First-principles data

Sr3Mg2In3 (space group Cmcm) / r2SCAN / bare plasma frequency ω_pl 2.91 eV / root mean square (RMS) electron velocity on the Fermi surface 3.88 ×10⁵ m/s / electrical resistivity times electron MFP 24.4 ×10⁻¹⁶ Ω m² / ω_p,min 2.44 eV / largest intraband plasma frequency 3.49 eV / ρ × λ (best axis) 16.7 ×10⁻¹⁶ Ω m²